First-principles data

r²SCAN gives Zn4HfN4 [P1] a cell volume per atom of 12 A^3/atom.
r²SCAN predicts that MnAuSi2 [P4/mmm] has a D_calc of 9.15 g/cm³, a decomposition energy (negative if stable) of 83 meV per atom, a cohesive energy of 4.12 eV/atom and a Fermi-level density of states of 0.32 per eV per atom.
r2SCAN+rVV10 predicts that Mg2Fe2Se5 [P2/c] has an enthalpy of formation of -0.8 eV/atom.
r2SCAN+U predicts that Na2FeOsO6 [P21/c] has a net spin moment of 0.4 μB/atom.
r2SCAN+rVV10 predicts that ScZrF7 [P21] has an enthalpy of formation of -4.2 eV/atom.
PBEsol gives NiZn3 [Pm-3m] (compare: mixture) a DFT energy gap at the PBEsol level of 0.00 eV.
r²SCAN predicts that the (213) surface plane of scheelite-type LuVO4 has a surface energy γ of 1.1 J m⁻².
r2SCAN+rVV10 predicts that the (10-11) surface plane of CsZr3F13 [R-3m] has a surface energy γ of 0.4 J m⁻².
r²SCAN predicts that Tl2RaGeTe4 [P21/c] has a cell volume per atom of 39 A^3/atom.
r2SCAN+rVV10 gives HfTaMoSe6 [P63/m] an enthalpy of formation of -1.0 eV/atom.
r2SCAN+U gives Na2Mn3O4 [P-3m1] an enthalpy of formation of -1.7 eV/atom.
r²SCAN predicts that Cu5InO4 [Pbcn] has a theoretical energy gap of 0.4 eV.
AFQMC on cohesion (with the RPA's size correction) gives Al5O3N3 [Pmm2] a cohesive energy from auxiliary-field quantum Monte Carlo of 6.00 eV/atom and a fraction of the cohesive energy due to electron correlation of 32 %.
r²SCAN gives Sr2Y2CP2 [P63/mmc] a theoretical smallest direct gap of 0.54 eV.
r²SCAN predicts that MnMo3N2 [Imm2] has a theoretical energy gap of 0.0 eV.
r²SCAN gives the (10-11) surface plane of MgMn3Te6 [P-31c] a surface energy γ of 0.3 J m⁻².
r²SCAN predicts that Cu3ZnO4 [Cm] has a maximum on-site magnetic moment of 0.62 μ_B, a saturation magnetic polarisation J_s of 0.03 T and a min(E_non-FM) − E_FM of -53 meV per magnetic atom.
r²SCAN predicts that MoB2O6 [Cm] has a B_0 of 50 GPa.
r²SCAN predicts that anti-bixbyite Be3P2 has a net spin moment of 0.0 μB/atom.
r²SCAN predicts that Li4NiCuN2 [P-3m1] has a net spin moment of 0.1 μB/atom.
r²SCAN predicts that Pd2Au3 [P-3m1] has a net spin moment of 0.0 μB/atom.
r2SCAN+rVV10 gives Cs2Ag2PaTe4 [C222] a D_calc of 5.91 g/cm³, a decomposition energy (negative if stable) of 132 meV per atom and a cohesive energy of 3.58 eV/atom.
r²SCAN predicts that Pd6VSe2S6 [R3] has a rigidity modulus of 25 GPa and a modulus of elasticity in tension of 67 GPa.
PBEsol gives CoPd9Tl2As2 [Cmm2] a B_0 of 165 GPa.